{"formula": "BaIn2Ge", "sg": "Cmcm", "xc": "DFT-r2SCAN", "ρλ figure of merit along the worst transport axis [×10⁻¹⁶ Ω m²]": 110}